* regular Si-Si bond + F, near the SiO2/Si0.75Ge0.25(001) interface (Si0.75Ge0.25 strained to Si), 1.5 angstroms inside the Si0.75Ge0.25 from interface 1: TASK (remark: one site in one model; the passivant doesn't stay bonded at the defect; the defect moves or rebonds away from this site; its depth differs with its charge; the same calculation in HSE06 missed its lab check) E_t − E_v (0/-1), Si0.75Ge0.25 0.49 eV
* substitutional Au on the Si site near the interface in the HfO2/SiO2/Si0.75Ge0.25(001) stack, Si0.75Ge0.25 strained to Si, 3.0 Å beneath interface 1 in Si0.75Ge0.25, upper (001) Si0.75Ge0.25–SiO2 interface: HISS (remark: one site in one model; one charge is only metastable) E_t − E_v (+1/0), Si0.75Ge0.25 -0.13 eV, E_t − E_v (-1/-2), Si0.75Ge0.25 1.24 eV